Calculated properties

Q: What does hybrid DFT (HSE06) give for tetragonal Au2 Ni1 Sc3 (space group P4/mmm)?
A: The computed VBM–CBM gap is 0.00 eV.

Task: estimate the M08-HX result for 2H-Si0.5Ge0.5.
Answer: computed VBM–CBM gap 2.83 eV
Experimentally, Si0.5Ge0.5 (alloy, amorphous) has an optical gap of 1.43 eV (film, hydrogenated a-Si,Ge:H, about 50 at.% Ge, magnetron sputtered, Tauc plot).

Q: What does LDA (VWN) give for tetragonal Bi1 Cs2 P1 Sr2 (space group P4mm) (-1.5% equibiaxial strain in (100))?
A: The computed VBM–CBM gap is 0.78 eV.

Task: estimate the hybrid DFT (HSE06) result for monoclinic Pb5 Sn1 Te6 (space group C2/m).
Answer: computed VBM–CBM gap 0.92 eV

Q: What does HISS give for orthorhombic Cu1 Ga2 Sn1 Sr1 (space group Imm2)?
A: The computed VBM–CBM gap is 0.00 eV.

Task: estimate the DFT (r2SCAN) result for In3Al2N4As (space group R3m) (-1% biaxial strain in the (10-10) plane).
Answer: computed VBM–CBM gap 0.00 eV

Q: What does MS-PBEl give for tetragonal Ga2 Nb1 Ta2 (space group P4/mbm)?
A: The computed VBM–CBM gap is 0.00 eV.

Task: estimate the SOGGA11-X result for monoclinic Al1 Ga1 S3 (space group Cc).
Answer: computed VBM–CBM gap 5.28 eV

Task: estimate the HSE12 result for LaPt2ZnAg (space group F222).
Answer: computed VBM–CBM gap 0.00 eV

Task: estimate the hybrid DFT (HSE06) result for monoclinic Ge1 S12 Si5 (space group C2).
Answer: computed VBM–CBM gap 3.88 eV

Q: What does r²SCAN+rVV10+SOC give for tetragonal Au1 Pt2 Zn5 (space group I4/mmm)?
A: The computed VBM–CBM gap is 0.00 eV.

Task: estimate the hybrid DFT (HSE06) result for monoclinic O1 S3 Si2 (space group C2).
Answer: computed VBM–CBM gap 4.49 eV

Task: estimate the HISS+SOC result for tetragonal In1 La2 Sr1 (space group P4/mmm).
Answer: computed VBM–CBM gap 0.00 eV

Task: estimate the hybrid DFT (HSE06) result for rhombohedral ordered Mg0.5Zn0.5O (space group R3m) (-1.5% strain applied along the [11-20] axis).
Answer: computed VBM–CBM gap 3.36 eV
In experiments on Mg0.5Zn0.5O (alloy), the band gap is 4.5 eV (film).

Q: What does PBEsol+DMFT give for tetragonal Al1 Co1 Ge1 (space group P4/nmm) (+2% equibiaxial strain in (110))?
A: The computed VBM–CBM gap is 0.00 eV.

Task: estimate the PBEsol+DMFT result for Co2AlSi (space group Fm-3m) (-0.8% biaxial strain in the (110) plane).
Answer: computed VBM–CBM gap 0.00 eV

Task: estimate the hybrid DFT (HSE06) result for tetragonal Cd1 Mg1 Se4 Zn2 (space group I-42m).
Answer: computed VBM–CBM gap 2.35 eV

Task: estimate the DFT (r2SCAN) result for rhombohedral C1 Ge4 (space group R3m) (+2% equibiaxial strain in (0001)).
Answer: computed VBM–CBM gap 0.00 eV

Q: What does hybrid DFT (HSE06) give for cubic antiperovskite Ca3AuN (+1.2% strain applied along the [001] axis)?
A: The computed VBM–CBM gap is 0.00 eV.

Q: What does DFT (r2SCAN) give for cinnabar (HgS) (space group P3221)?
A: The computed VBM–CBM gap is 1.92 eV.
Measurements on HgS (P3221) find a band gap of 2.0 eV (α (cinnabar, hexagonal)).

Task: estimate the hybrid DFT (HSE06) result for orthorhombic Cu1 Mo4 Ru1 W2 (space group Pmmm).
Answer: computed VBM–CBM gap 0.00 eV

Task: estimate the MN12-SX result for monoclinic Bi1 C4 O6 Sb1 (space group Cm).
Answer: computed VBM–CBM gap 3.57 eV

Task: estimate the rSCAN result for rhombohedral As1 P1 Sn1 Zn1 (space group R3m).
Answer: computed VBM–CBM gap 0.22 eV

Q: What does hybrid DFT (HSE06) give for tetragonal Ag1 Mg3 Pt2 (space group P4/mmm)?
A: The computed VBM–CBM gap is 0.00 eV.

Q: What does DFT (r2SCAN) give for monoclinic Ag2 Mg2 Pd1 Sn1 (space group Cm)?
A: The computed VBM–CBM gap is 0.00 eV.

Task: estimate the hybrid DFT (HSE06) result for trigonal Hg1 Mg2 Se4 Zn1 (space group P3m1).
Answer: computed VBM–CBM gap 1.54 eV

Task: estimate the hybrid DFT (HSE06) result for orthorhombic In1 Si1 Te4 Tl1 Zn1 (space group I222) (+0.5% strain applied along the [100] axis).
Answer: computed VBM–CBM gap 0.60 eV

Task: estimate the vdW-DF3-opt2 result for ZnPbAs2 (space group I-42d) (at 2 GPa).
Answer: computed VBM–CBM gap 0.00 eV

Q: What does DFT (r2SCAN) give for monoclinic Br7 I1 Mg2 Ta2 (space group Cm)?
A: The computed VBM–CBM gap is 0.00 eV.

Task: estimate the hybrid DFT (HSE06) result for rhombohedral Cu2 Pd3 (space group R-3m) (at 8 GPa).
Answer: computed VBM–CBM gap 0.00 eV

Q: What does hybrid DFT (HSE06) give for Ir5Ni (space group P4/mmm) (-1% biaxial strain in the (110) plane)?
A: The computed VBM–CBM gap is 0.00 eV.

Task: estimate the hybrid DFT (HSE06) result for trigonal O6 Pb1 Ru1 Te1 (space group P312) (at 2.5 GPa).
Answer: computed VBM–CBM gap 1.73 eV